Calculated properties

Compound  Symmetry  Case  Theory  Result
monoclinic GeSi3  C2/m, monoclinic  (1 0 0) surface plane, H-capped slab of thickness 12.7 Å  HSE06@PBE  computed E_gap 1.44 eV
chalcopyrite-type zinc germanium phosphide  -  (1 1 0) surface plane, 3.9-Å-thick slab  PBE+D3  ionization potential 5.68 eV